First-principles data

N in an interstitial position in baddeleyite (ZrO2) (charge 0, spin 1/2, about C1 symmetry, nucleus: Zr with 7 O at 2.10 to 2.32 Å and 1 N at 2.20 Å, 2.2 Å from the atom with the most spin) was studied in DD-PBE0 on HSE06 geometries (remark: this charge is never the stable one), where its quadrupole coupling eQVzz/h of ⁹¹Zr equals 17.1 MHz and its net spin on the atom (in its Voronoi cell) equals -0.002 electrons.

Within r2SCAN on HSE06 geometries, C substituting for O in HfZrO4 in Pc (polar orthorhombic phase, Hf and Zr in alternate (001) planes, charge -1, spin 1/2, on the O site with 2 Hf and 2 Zr at a mean 2.19 Å, about C1 symmetry, nucleus: Zr with 6 O at 2.04 to 2.32 Å and 1 C at 2.19 Å, 2.19 Å from the atom with the most spin) (remark: this charge is never the stable one) is found to have a quadrupole coupling eQVzz/h of ⁹¹Zr of -18.9 MHz and a net spin on the atom (in its Voronoi cell) of 0.070 electrons.